[the RPA on formation and cohesion (on r²SCAN's orbitals)] Ho2Ir5B4 [Fmmm]: RPA-calculated E_form = -0.75 eV/atom